{"formula": "amorphous In-Zn oxide (In:Zn = 1:5)", "case": "O atom (bonded to 2 In and 2 Zn; 3.96 Å from the defect) at an O vacancy holding one H (charge +1; as H on metal; the missing O was bonded to 1 In and 3 Zn; nearest metals Zn at 2.1 Å, Zn at 2.2 Å, Zn at 2.4 Å, In at 2.4 Å and Zn at 3.1 Å)", "xc": "LAK on r²SCAN geometries", "remark": "such values missed their lab check; a learned potential made the glass", "¹⁷O quadrupole coupling C_Q (eQV_zz/h) [MHz]": 2.97}
{"formula": "amorphous Ga-Zn oxide (Ga:Zn = 5:1)", "case": "O atom (bonded to 3 Ga; 3.69 Å from the defect) at interstitial H (charge -1; as H on metal; nearest metals Zn at 1.6 Å, Ga at 1.8 Å, Ga at 2.7 Å, Ga at 2.8 Å and Ga at 2.8 Å)", "xc": "HSE06 on r²SCAN geometries", "remark": "such values missed their lab check; a learned potential made the glass; usually not the lowest form at this charge", "¹⁷O quadrupole coupling C_Q (eQV_zz/h) [MHz]": 5.84}
{"formula": "amorphous In-Ga-Zn oxide (In:Ga:Zn = 1:4:1)", "case": "O atom (bonded to 2 Ga and 2 Zn; 2.64 Å from the defect) at an O vacancy holding one H (charge +1; as H on metal; the missing O was bonded to 1 In, 1 Ga and 2 Zn; nearest metals Zn at 1.9 Å, Zn at 1.9 Å, In at 2.2 Å, Ga at 2.5 Å and Ga at 3.6 Å)", "xc": "r²SCAN", "remark": "such values missed their lab check; a learned potential made the glass", "¹⁷O quadrupole coupling C_Q (eQV_zz/h) [MHz]": 4.38, "electric field gradient asymmetry parameter": 0.33}
{"formula": "amorphous In-Zn oxide (In:Zn = 1:2)", "case": "O atom (bonded to 3 In and 1 Zn at 1.94 to 2.47 Å), defect-free, quenched sample 7", "xc": "r²SCAN with semicore states", "remark": "such values missed their lab check; a learned potential made the glass", "¹⁷O quadrupole coupling C_Q (eQV_zz/h) [MHz]": 2.82}
{"formula": "amorphous indium gallium zinc oxide with an atomic ratio of In:Ga:Zn = 1:2:1", "case": "O atom (bonded to 1 In and 2 Ga; 2.74 Å from the defect) at an O vacancy (charge 0; the missing O was bonded to 2 In, 1 Ga and 1 Zn; nearest metals Zn at 1.7 Å, In at 2.1 Å, In at 2.1 Å, Ga at 2.5 Å and In at 3.3 Å)", "xc": "LAK on r²SCAN geometries", "remark": "such values missed their lab check; a learned potential made the glass", "¹⁷O quadrupole coupling C_Q (eQV_zz/h) [MHz]": 5.32}
{"formula": "amorphous In-Ga mixed oxide with a molar In-to-Ga ratio of 3:1", "case": "O atom (bonded to 3 In at 2.06 to 2.13 Å), pristine, quenched model 6", "xc": "r²SCAN with semicore states", "remark": "such values missed their lab check; a learned potential made the glass", "¹⁷O quadrupole coupling C_Q (eQV_zz/h) [MHz]": 4.58}
{"formula": "amorphous Ga-Zn oxide (Ga:Zn = 1:1)", "case": "O atom (bonded to 1 Ga and 2 Zn; 2.87 Å from the defect) at interstitial H (charge -1; as H on metal; nearest metals Zn at 1.6 Å, Zn at 2.2 Å, Zn at 2.4 Å, Zn at 2.8 Å and Ga at 2.8 Å)", "xc": "LAK on r²SCAN geometries", "remark": "such values missed their lab check; a learned potential made the glass; usually not the lowest form at this charge; includes a lasting rearrangement of the glass", "¹⁷O quadrupole coupling C_Q (eQV_zz/h) [MHz]": -4.23}
{"formula": "amorphous Ga-Zn mixed oxide with a molar Ga-to-Zn ratio of 2:1", "case": "O atom (bonded to 1 Ga and 2 Zn at 1.87 to 1.96 Å), pristine, quenched model 5", "xc": "r²SCAN with semicore states", "remark": "such values missed their lab check; a learned potential made the glass; the sign means little, as η is near 1", "¹⁷O quadrupole coupling C_Q (eQV_zz/h) [MHz]": 4.10}
{"formula": "amorphous In-Ga mixed oxide with a molar In-to-Ga ratio of 1:5", "case": "O atom (bonded to 3 Ga at 1.84 to 2.02 Å), pristine, quenched model 7", "xc": "r²SCAN with semicore states", "remark": "such values missed their lab check; a learned potential made the glass", "¹⁷O quadrupole coupling C_Q (eQV_zz/h) [MHz]": 4.68}
{"formula": "amorphous In-Zn mixed oxide with a molar In-to-Zn ratio of 2:1", "case": "O atom (bonded to 3 In and 1 Zn; 2.72 Å from the defect) at interstitial H (charge -1; as H on metal; nearest metals In at 1.8 Å, In at 1.9 Å, Zn at 2.6 Å, In at 3.2 Å and Zn at 3.5 Å)", "xc": "r²SCAN", "remark": "such values missed their lab check; a learned potential made the glass; usually not the lowest form at this charge", "¹⁷O quadrupole coupling C_Q (eQV_zz/h) [MHz]": 4.16, "electric field gradient asymmetry parameter": 0.15}
{"formula": "amorphous indium gallium zinc oxide with an atomic ratio of In:Ga:Zn = 5:1:6", "case": "O atom (bonded to 2 In and 1 Zn; to 2 In and 2 Zn without the defect; 2.73 Å from the defect) at an O vacancy holding one H (charge +1; as H on metal; the missing O was bonded to 3 In and 1 Zn; nearest metals Zn at 2.0 Å, In at 2.3 Å, In at 2.4 Å, In at 2.8 Å and In at 2.8 Å)", "xc": "r²SCAN", "remark": "such values missed their lab check; a learned potential made the glass", "¹⁷O quadrupole coupling C_Q (eQV_zz/h) [MHz]": 4.99, "electric field gradient asymmetry parameter": 0.32}
{"formula": "amorphous indium gallium zinc oxide with an atomic ratio of In:Ga:Zn = 2:1:2", "case": "O atom (bonded to 1 In, 1 Ga and 2 Zn at 1.83 to 2.32 Å), pristine, quenched model 7", "xc": "LAK on r²SCAN geometries", "remark": "such values missed their lab check; a learned potential made the glass", "¹⁷O quadrupole coupling C_Q (eQV_zz/h) [MHz]": -3.61}
{"formula": "amorphous In-Ga-Zn oxide (In:Ga:Zn = 2:1:3)", "case": "O atom (bonded to 1 In, 1 Ga and 1 Zn at 1.86 to 2.15 Å), defect-free, quenched sample 6", "xc": "r²SCAN with semicore states", "remark": "such values missed their lab check; a learned potential made the glass", "¹⁷O quadrupole coupling C_Q (eQV_zz/h) [MHz]": 5.09}
{"formula": "amorphous indium gallium zinc oxide with an atomic ratio of In:Ga:Zn = 2:3:1", "case": "O atom (bonded to 1 In, 2 Ga and 1 Zn; to 1 In, 1 Ga and 1 Zn without the defect; 3.30 Å from the defect) at interstitial H (charge +1; as a hydroxyl; nearest metals Ga at 2.6 Å, Ga at 2.6 Å, In at 2.7 Å, Zn at 2.8 Å and Ga at 2.8 Å)", "xc": "r²SCAN", "remark": "such values missed their lab check; a learned potential made the glass; includes a lasting rearrangement of the glass", "¹⁷O quadrupole coupling C_Q (eQV_zz/h) [MHz]": -2.57, "electric field gradient asymmetry parameter": 0.25}
{"formula": "amorphous indium gallium zinc oxide with an atomic ratio of In:Ga:Zn = 10:1:1", "case": "O atom (bonded to 3 In; 3.34 Å from the defect) at interstitial H (charge +1; as a hydroxyl; nearest metals In at 2.6 Å, Ga at 2.7 Å, In at 2.7 Å, In at 3.3 Å and In at 3.4 Å)", "xc": "r²SCAN", "remark": "such values missed their lab check; a learned potential made the glass; includes a lasting rearrangement of the glass", "¹⁷O quadrupole coupling C_Q (eQV_zz/h) [MHz]": 4.03, "electric field gradient asymmetry parameter": 0.70}
{"formula": "am-Ga₂O₃", "case": "O atom (bonded to 3 Ga at 1.83 to 1.92 Å) (the higher in coupling of 2 such), pristine, quenched model 5", "xc": "r²SCAN with semicore states", "remark": "such values missed their lab check; a learned potential made the glass", "¹⁷O quadrupole coupling C_Q (eQV_zz/h) [MHz]": 6.24}
{"formula": "amorphous indium gallium zinc oxide with an atomic ratio of In:Ga:Zn = 1:3:2", "case": "O atom (bonded to 2 Ga and 2 Zn; 3.58 Å from the defect) at an O vacancy (charge 0; the missing O was bonded to 1 In, 2 Ga and 1 Zn; nearest metals In at 1.6 Å, Ga at 2.0 Å, Zn at 2.1 Å, Ga at 2.2 Å and Zn at 3.6 Å)", "xc": "LAK on r²SCAN geometries", "remark": "such values missed their lab check; a learned potential made the glass", "¹⁷O quadrupole coupling C_Q (eQV_zz/h) [MHz]": 2.90}
{"formula": "amorphous Ga-Zn mixed oxide with a molar Ga-to-Zn ratio of 1:2", "case": "O atom (bonded to 1 Ga and 2 Zn at 1.87 to 1.96 Å), pristine, quenched model 5", "xc": "LAK on r²SCAN geometries", "remark": "such values missed their lab check; a learned potential made the glass", "¹⁷O quadrupole coupling C_Q (eQV_zz/h) [MHz]": 3.37}
{"formula": "amorphous indium gallium zinc oxide with an atomic ratio of In:Ga:Zn = 1:1:2", "case": "O atom (bonded to 1 In and 2 Zn; to 2 In and 2 Zn without the defect; 3.50 Å from the defect) at an O vacancy (charge +2; the missing O was bonded to 1 Ga and 3 Zn; nearest metals Zn at 2.1 Å, Zn at 2.3 Å, Ga at 2.9 Å, Zn at 2.9 Å and Zn at 3.4 Å)", "xc": "LAK on r²SCAN geometries", "remark": "such values missed their lab check; a learned potential made the glass", "¹⁷O quadrupole coupling C_Q (eQV_zz/h) [MHz]": 2.67}
{"formula": "amorphous indium gallium zinc oxide with an atomic ratio of In:Ga:Zn = 3:1:1", "case": "O atom (bonded to 3 In and 1 Zn; 3.02 Å from the defect) at an O vacancy holding one H (charge +1; as H on metal; the missing O was bonded to 2 In and 1 Ga; nearest metals Ga at 1.8 Å, In at 2.1 Å, In at 2.6 Å, In at 3.2 Å and In at 3.7 Å)", "xc": "LAK on r²SCAN geometries", "remark": "such values missed their lab check; a learned potential made the glass", "¹⁷O quadrupole coupling C_Q (eQV_zz/h) [MHz]": -3.72}
{"formula": "am-InGaZnO₄", "case": "O atom (bonded to 2 Ga and 2 Zn; 3.35 Å from the defect) at an O vacancy with one H 2.7 Å away (charge -1; as H on metal; the missing O was bonded to 1 In and 3 Zn; the metals nearest to the vacant site are In at 1.4 Å, Zn at 2.2 Å, Zn at 2.4 Å, Zn at 3.0 Å and In at 3.2 Å)", "xc": "r²SCAN", "remark": "such values missed their lab check; a learned potential made the glass; metals trap two of the electrons, and in HSE06 such forms are almost never as stable as charge +1; includes a lasting rearrangement of the glass; the sign means little, as η is near 1", "¹⁷O quadrupole coupling C_Q (eQV_zz/h) [MHz]": 4.31, "electric field gradient asymmetry parameter": 1}
{"formula": "amorphous In-Zn mixed oxide with a molar In-to-Zn ratio of 1:1", "case": "O atom (bonded to 2 In and 2 Zn at 2.00 to 2.21 Å), pristine, quenched model 5", "xc": "r²SCAN with semicore states", "remark": "such values missed their lab check; a learned potential made the glass", "¹⁷O quadrupole coupling C_Q (eQV_zz/h) [MHz]": 1.27}
{"formula": "amorphous In-Zn mixed oxide with a molar In-to-Zn ratio of 5:1", "case": "O atom (bonded to 3 In and 1 Zn; 2.88 Å from the defect) at an O vacancy holding one H (charge +1; as H on metal; the missing O was bonded to 1 In and 2 Zn; nearest metals Zn at 1.8 Å, Zn at 1.9 Å, In at 2.0 Å, In at 3.2 Å and In at 3.7 Å)", "xc": "LAK on r²SCAN geometries", "remark": "such values missed their lab check; a learned potential made the glass", "¹⁷O quadrupole coupling C_Q (eQV_zz/h) [MHz]": -1.84}
{"formula": "amorphous Ga-Zn mixed oxide with a molar Ga-to-Zn ratio of 1:5", "case": "O atom (bonded to 4 Zn; 2.50 Å from the defect) at an O vacancy (charge +2; the missing O was bonded to 4 Zn; nearest metals Zn at 1.6 Å, Zn at 1.9 Å, Zn at 2.2 Å, Zn at 2.5 Å and Zn at 3.1 Å)", "xc": "LAK on r²SCAN geometries", "remark": "such values missed their lab check; a learned potential made the glass; includes a lasting rearrangement of the glass", "¹⁷O quadrupole coupling C_Q (eQV_zz/h) [MHz]": 2.06}
{"formula": "amorphous In-Ga oxide (In:Ga = 1:1)", "case": "O atom (of a hydroxyl; neighbours Ga at 1.88 Å (which has 4 O), In at 2.12 Å (6 O); H at 0.994 Å; 0.99 Å from the defect) at interstitial H (charge +1; as a hydroxyl; nearest metals Ga at 2.5 Å, In at 2.7 Å, In at 2.7 Å, Ga at 2.8 Å and In at 3.1 Å)", "xc": "LAK on r²SCAN geometries", "remark": "such values missed their lab check; a learned potential made the glass", "¹⁷O quadrupole coupling C_Q (eQV_zz/h) [MHz]": 5.81, "electric field gradient asymmetry parameter": 0.87}
{"formula": "amorphous In-Zn mixed oxide with a molar In-to-Zn ratio of 1:3", "case": "O atom (bonded to 1 In and 3 Zn at 1.92 to 2.13 Å), pristine, quenched model 6", "xc": "LAK on r²SCAN geometries", "remark": "such values missed their lab check; a learned potential made the glass; the sign means little, as η is near 1", "¹⁷O quadrupole coupling C_Q (eQV_zz/h) [MHz]": 1.84}
{"formula": "amorphous In-Ga mixed oxide with a molar In-to-Ga ratio of 1:2", "case": "O atom (bonded to 3 Ga; 3.05 Å from the defect) at an O vacancy with one H 3.4 Å away (charge +1; as H on metal; the missing O was bonded to 1 In and 3 Ga; the metals nearest to the vacant site are Ga at 1.8 Å, Ga at 2.0 Å, Ga at 2.2 Å, In at 2.7 Å and Ga at 3.3 Å)", "xc": "HSE06 on r²SCAN geometries", "remark": "such values missed their lab check; a learned potential made the glass", "¹⁷O quadrupole coupling C_Q (eQV_zz/h) [MHz]": 5.41}
{"formula": "amorphous indium gallium zinc oxide with an atomic ratio of In:Ga:Zn = 5:1:3", "case": "O atom (bonded to 3 In and 1 Zn; 2.91 Å from the defect) at interstitial H (charge +1; as a hydroxyl; nearest metals Zn at 2.4 Å, Zn at 2.5 Å, Zn at 2.5 Å, In at 2.6 Å and In at 2.7 Å)", "xc": "LAK on r²SCAN geometries", "remark": "such values missed their lab check; a learned potential made the glass; the structure isn't a minimum in HSE06; includes a lasting rearrangement of the glass", "¹⁷O quadrupole coupling C_Q (eQV_zz/h) [MHz]": 3.86}
{"formula": "amorphous indium gallium zinc oxide with an atomic ratio of In:Ga:Zn = 3:2:1", "case": "O atom (bonded to 3 In and 1 Zn; 3.35 Å from the defect) at interstitial H (charge +1; as a hydroxyl; nearest metals In at 2.3 Å, In at 2.5 Å, In at 2.6 Å, Zn at 2.7 Å and In at 2.8 Å)", "xc": "LAK on r²SCAN geometries", "remark": "such values missed their lab check; a learned potential made the glass; the sign means little, as η is near 1", "¹⁷O quadrupole coupling C_Q (eQV_zz/h) [MHz]": -2.15}
{"formula": "amorphous In2O3", "case": "O atom (bonded to 4 In; 3.87 Å from the defect) at interstitial H (charge +1; as a hydroxyl; nearest metals In at 2.4 Å, In at 2.7 Å, In at 2.7 Å, In at 2.8 Å and In at 2.8 Å)", "xc": "LAK on r²SCAN geometries", "remark": "such values missed their lab check; a learned potential made the glass", "¹⁷O quadrupole coupling C_Q (eQV_zz/h) [MHz]": 3.03}
{"formula": "amorphous In-Ga mixed oxide with a molar In-to-Ga ratio of 2:1", "case": "O atom (bonded to 3 In and 1 Ga at 2.04 to 2.35 Å), pristine, quenched model 4", "xc": "LAK on r²SCAN geometries", "remark": "such values missed their lab check; a learned potential made the glass", "¹⁷O quadrupole coupling C_Q (eQV_zz/h) [MHz]": -1.62}